First-principles data

Ti/Al(111) (single adatom, 3% biaxial compression) by transition-state theory on RPBE with r2SCAN+rVV10's prefactor (remark: not checked against measurements; functionals disagree on its spin; only a scale, as the barrier is under 3 kT) → per-path rate constant for hopping in the lowest-barrier direction at 400 °C 2.9e+11 s⁻¹
Na monomer on Ru(0001) by transition-state theory on r2SCAN+rVV10 (remark: this method missed its lab check on barriers; the program warned about an electronic state; only a scale, as the barrier is under 3 kT) → per-path rate constant for hopping in the lowest-barrier direction at 25 °C 6e+11 s⁻¹, per-path rate constant for hopping in the lowest-barrier direction at 100 °C 6.5e+11 s⁻¹, per-path rate constant for hopping in the lowest-barrier direction at 250 °C 7e+11 s⁻¹, per-path rate constant for hopping in the lowest-barrier direction at 400 °C 7.3e+11 s⁻¹
adsorbed Cu monomer on O-modified Pt(111) (¼ ML O) by transition-state theory on r2SCAN+rVV10 (remark: not checked against measurements; the program warned about an electronic state; the added element's arrangement is assumed) → per-path rate constant for hopping in the lowest-barrier direction at 25 °C 1.8e+08 s⁻¹, per-path rate constant for hopping in the lowest-barrier direction at 100 °C 1.2e+09 s⁻¹, per-path rate constant for hopping in the lowest-barrier direction at 250 °C 1.1e+10 s⁻¹, per-path rate constant for hopping in the lowest-barrier direction at 400 °C 3.8e+10 s⁻¹
single Fe adatom on one-layer MoTe2 by transition-state theory on HSE06//r2SCAN+rVV10 with r2SCAN+rVV10's prefactor (remark: the same calculation in r2SCAN+rVV10 missed its lab check on barriers; assumes that the spin changes freely along the path; only a scale, as the barrier is under 3 kT) → per-path rate constant for hopping in the lowest-barrier direction at 25 °C 1.6e+13 s⁻¹, per-path rate constant for hopping in the lowest-barrier direction at 100 °C 1.7e+13 s⁻¹, per-path rate constant for hopping in the lowest-barrier direction at 250 °C 1.8e+13 s⁻¹, per-path rate constant for hopping in the lowest-barrier direction at 400 °C 1.9e+13 s⁻¹
Rh monomer on Zr(0001) by transition-state theory on PBEsol (remark: the same calculation in r2SCAN+rVV10 missed its lab check on barriers; the adatom is metastable, as it's lower once it enters or rearranges the surface) → per-path rate constant for hopping in the lowest-barrier direction at 25 °C 210000 s⁻¹, per-path rate constant for hopping in the lowest-barrier direction at 100 °C 5.7e+06 s⁻¹, per-path rate constant for hopping in the lowest-barrier direction at 250 °C 2.5e+08 s⁻¹, per-path rate constant for hopping in the lowest-barrier direction at 400 °C 2e+09 s⁻¹
Ni monomer on Pd(111) by transition-state theory on r2SCAN+rVV10 with PBEsol's prefactor (remark: this method missed its lab check on barriers; the slab's magnetism may be an artefact) → per-path rate constant for hopping in the lowest-barrier direction at 25 °C 3.4e+09 s⁻¹, per-path rate constant for hopping in the lowest-barrier direction at 100 °C 1.3e+10 s⁻¹, per-path rate constant for hopping in the lowest-barrier direction at 250 °C 6.1e+10 s⁻¹
Mn/Ir(111) (single adatom, 3% biaxial compression) by transition-state theory on r2SCAN+rVV10 (remark: not checked against measurements) → per-path rate constant for hopping in the lowest-barrier direction at 25 °C 7e+09 s⁻¹, per-path rate constant for hopping in the lowest-barrier direction at 100 °C 2.2e+10 s⁻¹, per-path rate constant for hopping in the lowest-barrier direction at 250 °C 8.4e+10 s⁻¹
isolated Cu adatom on clean anatase TiO2(101) by transition-state theory on HSE06//r2SCAN+rVV10 with r2SCAN+rVV10's prefactor (remark: the same calculation in r2SCAN+rVV10 missed its lab check on barriers; the program warned about an electronic state) → per-path rate constant for hopping in the lowest-barrier direction at 25 °C 2.4e-05 s⁻¹, per-path rate constant for hopping in the lowest-barrier direction at 100 °C 0.062 s⁻¹, per-path rate constant for hopping in the lowest-barrier direction at 250 °C 480 s⁻¹, per-path rate constant for hopping in the lowest-barrier direction at 400 °C 68000 s⁻¹